Simulation summary

At the PBE level, a 2D slab of C shows a workfunction of 4.25 eV. At the PBEsol level, a 2D slab of Mn2AsPTe6 (remark: doubtful) shows a workfunction of 4.30 eV. According to PBE, a 2D slab of FeCoTe2 (+2.25% biaxial strain in its plane) (remark: doubtful) has a workfunction of 3.94 eV. According to RPBE, a 2D slab of TaWS3Se (-1% uniaxial strain in its plane, at right angles to a shortest lattice vector) (remark: doubtful) has a workfunction of 5.45 eV. According to LDA, a sheet of TiSSe has a workfunction of 5.63 eV. According to PBEsol, a 2D slab of MoVS4 has a workfunction of 5.39 eV. According to r2SCAN, a sheet of Nb2Se3Te (remark: doubtful) has a workfunction of 5.55 eV. At the PBEsol level, a 2D slab of NbSnS4 shows a workfunction of 5.69 eV. At the PBEsol level, a 2D slab of AgC12 shows a workfunction of 4.26 eV. According to LDA, a sheet of CoCl2 (+3.6% biaxial strain in its plane) has a workfunction of 6.17 eV. According to PBEsol, a 2D slab of ordered Hf0.5Ti0.5SSe (-0.8% biaxial strain in its plane) has a workfunction of 5.46 eV. According to PBEsol, a 2D slab of SrHfTe6 (+4% biaxial strain in its plane) (remark: doubtful) has a workfunction of 5.34 eV.